Calculated properties

An O atom (bonded to 2 In and 2 Ga; 2.74 Å from the defect) at an O vacancy (charge +2; the missing O was bonded to 1 In and 2 Ga; nearest metals Ga at 1.9 Å, Ga at 2.3 Å, In at 2.5 Å, In at 3.0 Å and Ga at 3.2 Å) in amorphous In-Ga-Zn-O (In:Ga:Zn = 2:3:1) was studied in r2SCAN meta-GGA (remark: such values missed their lab check; a learned potential made the glass), where its quadrupole coupling C_Q of ¹⁷O equals -1.84 MHz and its field-gradient asymmetry η equals 0.58.